Ba6ZrS8 in Fm-3m by DFT (r2SCAN) => ρ 3.91 g/cm3, formation energy with respect to competing phases 33 meV atom⁻¹, energy of cohesion 5.07 eV atom⁻¹
AsS2 in P21, No. 4 by r2SCAN+rVV10 => volume 22.7 Å^3/atom
beta-potassium silanide in Pnma, No. 62 by the RPA on formation and cohesion (on r2SCAN's orbitals) => RPA formation energy -0.17 eV atom⁻¹
K2HfTeO6 in R3, No. 146, non-spin-polarized by DFT (r2SCAN) => ρ 5.09 g/cm3, energy of cohesion 4.97 eV atom⁻¹
NaCaYCdF8 in I-4m2 by DFT (r2SCAN) => elastic shear modulus 38 GPa, Young's modulus 100 GPa
KGe in P-43n by hybrid DFT (HSE06) => theoretical band gap 1.48 eV
CoSeS in P213, No. 198 by DFT (r2SCAN) => largest atomic magnetic moment 1.09 μ_B, magnetisation μ_0M 0.25 T, abs(P(E_F)) 100 %, magnetic energy difference ΔE = E_other − E_FM (lowest-energy other order) 86 meV per magnetic atom
La12Co6Ag in Im-3, No. 204 by DFT (r2SCAN) => volume 27.6 Å^3/atom
YMnPb2 in Pbam by DFT (r2SCAN) => magnetic moment 0.97 μB/atom
Ag2Mn3(P2O7)2 in P-1, No. 2 by r2SCAN+U => magnetic moment 0.00 μB/atom
Nb4N5 in I4/m by DFT (r2SCAN) => theoretical band gap 0.00 eV
Sr2H3I(10-10) in P-3m1, No. 164 by DFT (r2SCAN) => surface energy 0.49 J m-2
Cu5V2O10 in P21/c, transition: Curie by r2SCAN+U fit to orders => Weiss temperature θ from a fit to spin-configuration energies -60 K
π-gadolinium borate in C2/c, No. 15 by DFT (r2SCAN) => elastic shear modulus 95 GPa, Young's modulus 241 GPa
Zr5Co in Cmcm by DFT (r2SCAN) => magnetic moment 0.00 μB/atom
V3MoO6 in R3, No. 146 by r2SCAN+U+rVV10 => elastic shear modulus 60 GPa, Young's modulus 166 GPa
Ba2TaO4 in I4/mmm, No. 139 by DFT (r2SCAN) => formation enthalpy -3.05 eV atom⁻¹
Zr5CuSn3(11-20) in P63/mcm, No. 193 by DFT (r2SCAN) => work function Φ 4.20 eV
Li2MgSiSe4 in I-4, No. 82 by DFT (r2SCAN) => formation enthalpy -1.14 eV atom⁻¹
pseudocubic Si3P4(100) in P-43m, No. 215 by DFT (r2SCAN) => semi-local DFT ionization potential (IP) 5.31 eV, electron affinity E_ea calculated with a semilocal XC functional 4.70 eV
half-Heusler TiPdGe by DFT (r2SCAN) => ρ 7.27 g/cm3, formation energy with respect to competing phases 62 meV atom⁻¹, energy of cohesion 4.89 eV atom⁻¹
Li2NbH6 in P-62m, No. 189 by DFT (r2SCAN) => mass of H2 liberated in step 1 per unit mass of starting material 1.79 %
MgMn2I6 in P-31m, No. 162 by r2SCAN+U+rVV10 => ρ 4.85 g/cm3, formation energy with respect to competing phases 0 meV atom⁻¹
FeTiTaO6 in P42nm, No. 102 by r2SCAN+U => volume 10.9 Å^3/atom